We ran r2SCAN+rVV10 on TlInS₂ (0001) deposited on Sr₂PdO₃ (101) and found that its interface separation energy is 0.93 J/m^2, its shortest distance across the interface is 2.61 Å and its interface dipole Δ is 1.91 eV.
We ran r2SCAN+rVV10 on BaNb₄O₆ (001) deposited on Cu₁₅Si₄ (100) and found that its interface separation energy is 1.37 J/m^2, its shortest distance across the interface is 1.79 Å and its contact potential is -1.32 eV.
When P42/nmc ZrO2(001) on R-3m SrCeN2(10-14) is calculated with r2SCAN+rVV10, the interface separation energy is 1.41 J/m^2, the shortest distance across the interface is 2.32 Å and the interface dipole Δ is 2.69 eV.
We ran r2SCAN+rVV10 on Tm (0001) deposited on RbHoO₂ (0001) (remark: this method failed a lab check: work of separation) and found that its interface separation energy is 0.31 J/m^2.